{"compound": "orthorhombic SnTi3O8", "space_group": "C222, No. 21", "method": "PET-OMat-S+D3(BJ) (machine-learned potential)", "mixing energy relative to TiO2 and SnO2 in the I41/amd structure [meV/atom]": 26.89}